With hybrid DFT (HSE06), we obtain for a (11-20)-oriented surface of BaCdOS [No. 186] (film thickness 6.3 Å) a mean NN distance of 2.275 Å, a distance between the top and bottom atomic planes of the slab of 4.370 Å and a shortest interatomic contact of 2.058 Å.
With DFT (r2SCAN), we obtain for a (3 1 1)-oriented surface of L12 TiPt<sub>3</sub> [No. 221] (film thickness 7.1 Å) a surface energy of 2.3 J/m2.
Calculations on a neutral vacant palladium site (site 5 of 7) in Pd<sub>14</sub>ZnAs [No. 38] (simulation box of 32 atoms) with hybrid DFT (HSE06) yield an electronic DOS in a window of about ±0.4 eV centered on the Fermi energy of 0.681 states/eV per atom.
Calculations on Mg<sub>7</sub>InCu<sub>2</sub>Ga<sub>2</sub> [No. 24] (pair in the far arrangement) with r²SCAN+rVV10 (remark: doubtful: it includes the strain energy of another functional's geometry) yield a binding energy E<sub>b</sub> of the defect pair (negative for attraction) of 0.113 eV.
Calculations on F substituting for Cl (2-fold site) in RbCl3 [R-3m] (8.33% F) with PBE0 yield a computed HOMO-LUMO energy gap ΔE<sub>HL</sub> of 3.791 eV.
Calculations on a neutral Nb vacancy in NbMo3 [P4/mmm] (32-atom cell, Nb-rich) with r²SCAN+SOC yield an E<sub>form</sub> of 4.6 eV.
Calculations on a (11-20)-oriented surface of Mo<sub>2</sub>C [No. 166] (film thickness 10.4 Å) with HISS yield a computed E<sub>g</sub> of 0.0 eV. As measured, bulk Mo2C (phase not stated) has a band gap of 0 eV (a metal, no gap).
With BLYP, we obtain for NbNiAl<sub>2</sub> [No. 123] an electronic DOS in a window of about ±0.2 eV centered on the Fermi energy of 0.440 states/eV per atom and an average Fermi velocity of 4.363 10⁵ m/s.
Calculations on a (110)-oriented film of Ta<sub>3</sub>Ag<sub>2</sub> (thickness ≈ 7 Å, Cu substituted for the outermost Ag) with DFT-PBEsol yield an electronic DOS in a window of about ±0.2 eV centered on the Fermi energy of 0.725 states/eV per atom.
Calculations on a two-dimensional crystal of ZrS<sub>2</sub> [No. 166] (3 monolayers) with HISS yield an EA of 5.2 eV.
Calculations on Pt<sub>6</sub>PdAl [No. 123] with r²SCAN+rVV10 yield an electronic DOS in a window of about ±0.4 eV centered on the Fermi energy of 0.887 states/eV per atom.
With DFT (r2SCAN), we obtain for cadmium incorporated on the silver sublattice in MgAg<sub>2</sub>SiSSe<sub>3</sub> [No. 8] (1 out of 8) a lattice parameter along the a axis of 8.032 Å, a lattice parameter b of 8.178 Å, a cell length c of 7.184 Å, a mean dopant–neighbour distance over the 4 closest atoms of 2.641 Å and a relative variation of the volume per atom of 1.457 %.
With SOGGA, we obtain for Pt<sub>3</sub>PdCoNiSi<sub>6</sub> [No. 6] a volume per atom of 13 Å^3/atom.
Calculations on N substituting for O (4-fold site) in Ti3O4 [I4/mmm] (1 in 20) with DFT (r2SCAN) yield a lattice parameter along the a axis of 4.128 Å, a cell length c of 8.165 Å, a mean dopant–neighbour distance over the 4 closest atoms of 1.979 Å and a relative variation of the volume per atom of 0.284 %.
Calculations on Nb<sub>5</sub>S<sub>2</sub> [No. 139] with DFT (r2SCAN) yield an electronic DOS in a window of about ±0.2 eV centered on the Fermi energy of 0.638 states/eV per atom.
Calculations on a (11-20)-oriented surface of BaSr<sub>2</sub>Mg<sub>2</sub>In<sub>2</sub> [No. 166] (film thickness 13.0 Å) with r²SCAN+SOC yield a computed E<sub>g</sub> of 0.0 eV.
Calculations on Ca substituting for Ba in BaSe2S [P-421m] (1 in 8) with DFT (r2SCAN) yield a lattice parameter along the a axis of 7.160 Å, a cell length c of 4.321 Å, a mean dopant–neighbour distance over the 12 closest atoms of 3.399 Å and a relative variation of the volume per atom of -1.654 %.
With PET-OMat-S+D3(BJ) (machine-learned potential), we obtain for strontium incorporated on the lanthanum sublattice in LaCu<sub>4</sub>In [No. 216] (1 out of 4) an energy of substitution of 0.6 eV.
With HSE06@PBE, we obtain for LaCO [No. 12] a computed largest energy gap near the Fermi level of 4.612 eV and a computed HOMO-LUMO energy gap ΔE<sub>HL</sub> of 4.612 eV.
With MS-PBEl, we obtain for neutral oxygen at an interstitial site in MgRh<sub>2</sub>Al [No. 225] (simulation box of 32 atoms) an electronic DOS in a window of about ±0.4 eV centered on the Fermi energy of 0.277 states/eV per atom.
With r²SCAN+rVV10, we obtain for Ag<sub>2</sub>MoBr<sub>6</sub> [No. 148] a lattice parameter along the a axis of 6.861 Å, a cell length c of 17.80 Å, a density of 5.429 g/cm³, a mean NN distance of 2.620 Å and an average spacing between adjacent layers of 5.935 Å.
With HISS, we obtain for the (10-10) surface of Sc3Pd2In3 [P-62m] (19.2 Å film) a computed E<sub>g</sub> of 0.0 eV.
With DFT (r2SCAN), we obtain for the (11-20) surface of YFeGe2 [R-3m] (6.0 Å film) (remark: not the ground state) a net magnetization of 0.7 μ_B/atom.
Calculations on Sn3Ge2Se10 [P-3m1] with SCAN+rVV10 yield an electronic DOS in a window of about ±0.4 eV centered on the Fermi energy of 0.274 states/eV per atom.
Calculations on the (100) surface of perovskite LuGaO3 [Pnma] (11.0 Å film) with SOGGA (remark: doubtful: it includes the strain energy of another functional's geometry) yield a surface energy of 1.4 J/m2.
Calculations on a (0 1 0)-oriented surface of Au<sub>3</sub>Sb<sub>2</sub> [No. 55] (film thickness 8.4 Å) with DFT-PBEsol yield a surface energy of 0.5 J/m2.
Calculations on a neutral S vacancy (next to 1 Ta and 2 W) in a sheet of TaW2SnS8 (36-atom cell) with DFT-PBEsol yield a distance between the outermost atomic planes of 3.267 Å, an average outward breathing displacement of the defect's nearest neighbours of -0.026 Å and a largest displacement of a host atom of 0.119 Å.
With hybrid DFT (HSE06), we obtain for ordered Hf<sub>0.75</sub>Zr<sub>0.25</sub>O<sub>2</sub> [No. 38] a lattice parameter along the a axis of 3.580 Å, a lattice parameter b of 7.158 Å and a cell length c of 10.38 Å.
Calculations on scandium incorporated on the barium sublattice in K2NiF4-type Ba<sub>2</sub>ZrO<sub>4</sub> (1 out of 10) with hybrid DFT (HSE06) yield a computed largest energy gap near the Fermi level of 4.589 eV and a computed HOMO-LUMO energy gap ΔE<sub>HL</sub> of 0.000 eV.
Calculations on Al substituting for Sn in Ta3Sn [Pm-3n] (1 in 16) with DFT (r2SCAN) yield an energy of substitution of -0.3 eV.
Calculations on TiSi3O8 [P3m1] with DFT (r2SCAN) yield a heat of formation of -3.1 eV/atom.
Calculations on platinum incorporated on the rhodium sublattice (site 3 of 3) in Y<sub>4</sub>Rh<sub>3</sub>Pd [No. 123] (1 out of 12) with DFT (r2SCAN) yield an electronic DOS in a window of about ±0.4 eV centered on the Fermi energy of 0.502 states/eV per atom.